Compound & System & Method & Remark & Initial-state σ(ΔE$_{B}$) of In 1s across atoms [eV] & Minimum initial-state In 1s binding energy shift relative to the mean [eV] & Highest In 1s binding energy shift from the atoms' average in the initial-state approximation [eV] \\
\hline
amorphous In-Ga-Zn-O (In:Ga:Zn = 4:1:1) & 48 In atoms, defect-free, melt-quenched sample 6 & r²SCAN & not checked against measurements; a learned potential made the glass & 0.31 & -0.65 & 0.65 \\